DFT results

| compound | symmetry | case | method | result |
|---|---|---|---|---|
| rhombohedral Y₆MoO₁₂ | R-3, #148 | substitutional vanadium impurity at the molybdenum site | the study of a defect (r2SCAN, against HSE06's band edges) | ΔHf of the defect at EF = E_VBM + Eg/2 in its most favorable growth limit 1.73 eV; defect formation energy at mid-gap on the lowest-energy site under the most favorable growth conditions 1.73 eV |
| MgBeSe2 | I-42d | Li on Mg's site | the study of a defect (r2SCAN, against HSE06's band edges, with one trapped carrier's self-interaction removed) | ΔHf of the defect at EF = E_VBM + Eg/2 in its most favorable growth limit -0.23 eV |